Q: What does r2SCAN meta-GGA give for an orthorhombic FeLuO₃(100) slab (thickness t = 11.0 Å)?
A: The computed VBM–CBM gap is 0.47 eV.
In experiments on bulk FeLuO3 (orthorhombic perovskite, Pnma), the optical gap is 2.06 eV (powder, direct-transition Tauc fit, UV-vis absorbance).

Q: What does HSE12 give for a substitutional Ga impurity at the Al site (4-fold site) in Al₃CuPt₄Sr₂ (P4̄m2, #115) (1 in every 12 substituted)?
A: The average DOS within approximately ±0.4 eV of the Fermi level is 0.356 states/eV per atom.

Task: estimate the r2SCAN meta-GGA result for a neutral Li monovacancy in LiZr₃ (I4/mmm, #139) (periodic cell with 32 atoms).
Answer: average nearest-neighbor outward relaxation at the defect site -0.031 Å and maximum atomic displacement in the host lattice 0.179 Å

Task: estimate the r2SCAN meta-GGA result for MgSrZn (P6̄m2, #187).
Answer: ΔE_f -0.09 eV/atom

Task: estimate the DFT (PBEsol) result for a neutral O monovacancy (next to 1 Te) in Ba₂La₂NiO₁₂Te₂ (R3̄, #148) (periodic cell with 38 atoms).
Answer: M_tot per cell 4 μB and highest spin magnetic moment among all atomic sites 1.545 μB

Task: estimate the HSE06 hybrid DFT result for a neutral C interstitial in C₆Ta₂WZr₃ (P1, #1) (periodic cell with 36 atoms).
Answer: average DOS within approximately ±0.4 eV of the Fermi level 0.226 states/eV per atom

Task: estimate the HSE06 hybrid DFT result for a neutral Ti monovacancy (site 2 of 3) in ordered Hf₀.₂₅Ti₀.₇₅O₂ (Cm, #8) (periodic cell with 36 atoms).
Answer: average nearest-neighbor outward relaxation at the defect site 0.220 Å and maximum atomic displacement in the host lattice 0.574 Å

Q: What does r2SCAN meta-GGA give for a (112̄0)-oriented film of B₂Gd (t ≈ 8 Å, outermost Gd atoms replaced with Y)?
A: The magnetization M is 1.45 μ_B/atom.

Q: What does r2SCAN meta-GGA give for an Al₄PdY₅(110) slab (P4/mmm, #123) (thickness t = 10.0 Å)?
A: The electron work function is 3.34 eV.

Q: What does OFR2 give for As₂Hf₆Pd (P31m, #157)?
A: The average DOS within approximately ±0.4 eV of the Fermi level is 0.602 states/eV per atom.

Q: What does DFT (PBEsol) give for a (110) film of Y3Au2Zn (about 13 Å thick, with Li for the outermost Au)?
A: The average DOS within approximately ±0.2 eV of the Fermi level is 0.976 states/eV per atom.

Task: estimate the HSE06 hybrid DFT result for a (110)-oriented film of BrMgSbSe₂ (thickness t ≈ 11 Å (ordered-cell indices), Cl substitution at the outermost Br sites).
Answer: E_vac − E_CBM 3.90 eV

Task: estimate the BEEF-vdW result for a substitutional Zn impurity at the Co site in full-Heusler AlCo₂Fe (1 in every 16 substituted).
Answer: average DOS within approximately ±0.4 eV of the Fermi level 0.453 states/eV per atom, spin polarisation near the Fermi level -12.10 % and highest spin magnetic moment among all atomic sites 2.762 μB

Q: What does MGGAC give for a substitutional O impurity at the As site (next to 1 Ga and 3 In) in ordered In₀.₅Ga₀.₂₅Al₀.₂₅As (Pm, #6) (1 in every 16 substituted)?
A: The computed energy separation between the highest filled and lowest empty states is 0.000 eV.

Q: What does DFT-LDA give for Al₃In₄Sb₇ (Imm2, #44)?
A: The computed largest gap near E_F is 0.467 eV and the computed energy separation between the highest filled and lowest empty states is 0.467 eV.

Q: What does r2SCAN+SOC give for the (110) surface of La5AgIn4 (P4/mmm) (7.8 Å film) (remark: doubtful: it includes the strain energy of another functional's geometry)?
A: The specific surface energy is 0.82 J/m².